DFT results

1. an N dangling bond (backed by two Si) with added H near the interface of Si3N4 on the polar faces of Al0.25Ga0.75N, 5.3 Å into the amorphous Si3N4 from interface 1, the metal face, (0001), of Al0.25Ga0.75N against Si3N4: HSE06 hybrid DFT (remark: one site in one model; shallow levels aren't counted; a lower structure may be missing; a form with H as a separate proton is probably lower) thermodynamically stable charge state for all Fermi levels in the Al₀.₂₅Ga₀.₇₅N gap 0.00 e